DFT results

Within HSE, Sb3AsAg4Se8 [R-3m] (remark: doubtful: it includes the strain energy of another functional's geometry) is found to have a SbAgSe2–AsAgSe2 mixing energy (R-3m endmembers as reference) of 9.277 meV/atom.